ZrNb2 (P63/mmc)
functional: r2SCAN
average Bader volume of Zr: 17.1 Å3
average Bader volume of Nb: 21.5 Å3

tetragonal TiNbMo2 (P4/mmm)
functional: r2SCAN
average Bader volume of Ti: 10.4 Å3
average Bader volume of Nb: 15.3 Å3
average Bader volume of Mo: 19.5 Å3

GeSb3Se6 (R3)
functional: r²SCAN+rVV10
average Bader volume of Ge: 18.9 Å3
average Bader volume of Sb: 24.6 Å3
average Bader volume of Se: 34.4 Å3

tetragonal Sr2PdCuN (P4/mmm)
functional: r2SCAN
average Bader volume of Sr: 18.6 Å3
average Bader volume of Pd: 33.6 Å3
average Bader volume of Cu: 17.9 Å3
average Bader volume of N: 15.0 Å3

hexagonal NbPtCu (P-6m2)
functional: r2SCAN
average Bader volume of Nb: 13.2 Å3
average Bader volume of Pt: 18.9 Å3
average Bader volume of Cu: 12.3 Å3

monoclinic GaSAt (P21/c)
functional: r²SCAN+rVV10
average Bader volume of Ga: 13.9 Å3
average Bader volume of S: 28.4 Å3
average Bader volume of At: 47.9 Å3

tetragonal Ba2AuIn (P4/mmm)
functional: r2SCAN
average Bader volume of Ba: 29.3 Å3
average Bader volume of Au: 37.2 Å3
average Bader volume of In: 44.5 Å3

trigonal TiTa3V8 (P3m1)
functional: r2SCAN
average Bader volume of Ti: 11.1 Å3
average Bader volume of Ta: 18.6 Å3
average Bader volume of V: 13.9 Å3

cubic ScPdAuZn (F-43m)
functional: r2SCAN
average Bader volume of Sc: 10.1 Å3
average Bader volume of Pd: 20.0 Å3
average Bader volume of Au: 22.9 Å3
average Bader volume of Zn: 13.2 Å3

monoclinic Sr2NiCu6Zn (C2/m)
functional: r2SCAN
average Bader volume of Sr: 19.6 Å3
average Bader volume of Ni: 18.6 Å3
average Bader volume of Cu: 17.5 Å3
average Bader volume of Zn: 19.1 Å3

orthorhombic Ti2NiPd (Pmm2)
functional: r2SCAN
average Bader volume of Ti: 10.5 Å3
average Bader volume of Ni: 16.9 Å3
average Bader volume of Pd: 19.8 Å3

rhombohedral Pd4Cu3 (R-3m)
functional: r2SCAN
average Bader volume of Pd: 15.3 Å3
average Bader volume of Cu: 11.5 Å3

tetragonal VW4Cr3 (P4/mmm)
functional: r2SCAN
average Bader volume of V: 9.9 Å3
average Bader volume of W: 17.1 Å3
average Bader volume of Cr: 10.8 Å3

tetragonal ScIrPt2 (P4/mmm)
functional: r2SCAN
average Bader volume of Sc: 8.9 Å3
average Bader volume of Ir: 17.7 Å3
average Bader volume of Pt: 17.6 Å3

tetragonal ScHfZnAl (P4mm)
functional: r2SCAN
average Bader volume of Sc: 12.2 Å3
average Bader volume of Hf: 17.8 Å3
average Bader volume of Zn: 20.6 Å3
average Bader volume of Al: 22.8 Å3

rhombohedral Tl2U3NpO12 (R-3m)
functional: r²SCAN+U
average Bader volume of Tl: 38.0 Å3
average Bader volume of U: 14.4 Å3
average Bader volume of Np: 16.9 Å3
average Bader volume of O: 17.1 Å3

monoclinic C7H4ClFO (P21/c)
functional: r²SCAN+rVV10
average Bader volume of C: 9.6 Å3
average Bader volume of H: 6.2 Å3
average Bader volume of O: 17.6 Å3
average Bader volume of Cl: 31.0 Å3
average Bader volume of F: 15.1 Å3

SrYAgBr6 (P-31c)
functional: r²SCAN+rVV10
average Bader volume of Ag: 19.9 Å3
average Bader volume of Sr: 19.8 Å3
average Bader volume of Y: 14.7 Å3
average Bader volume of Br: 39.4 Å3

orthorhombic RhAu3Zn7 (Cmcm)
functional: r2SCAN
average Bader volume of Rh: 17.1 Å3
average Bader volume of Au: 20.6 Å3
average Bader volume of Zn: 12.8 Å3

tetragonal LaAu2Ge2 (P4/nmm)
functional: r2SCAN
average Bader volume of La: 22.5 Å3
average Bader volume of Au: 23.7 Å3
average Bader volume of Ge: 17.8 Å3

PbAl2Si2O8 (C2/c)
functional: r2SCAN
average Bader volume of Pb: 23.2 Å3
average Bader volume of Al: 3.5 Å3
average Bader volume of Si: 2.8 Å3
average Bader volume of O: 17.9 Å3

triclinic SrMoO3(SeO3) (P-1)
functional: r2SCAN
average Bader volume of Sr: 16.6 Å3
average Bader volume of Mo: 9.1 Å3
average Bader volume of Se: 15.0 Å3
average Bader volume of O: 14.8 Å3

monoclinic Rb3VS3 (P21/c)
functional: r²SCAN+rVV10
average Bader volume of Rb: 28.8 Å3
average Bader volume of V: 11.4 Å3
average Bader volume of S: 37.6 Å3

Ca3PdGe3 (Cmcm)
functional: r2SCAN
average Bader volume of Ca: 14.6 Å3
average Bader volume of Pd: 26.2 Å3
average Bader volume of Ge: 29.1 Å3